DFT results

At the r2SCANh level, Cu12Cd6Si5As2Te11S12 in P1 shows a theoretical fundamental gap including spin–orbit effects of 0.53 eV and a ρ of 5.27 g/cc.
According to RPBE, a (10-11)-oriented surface of LiMgNiZn3 in R3m has a RPBE E_ads(H2, molecular) of -0.06 eV.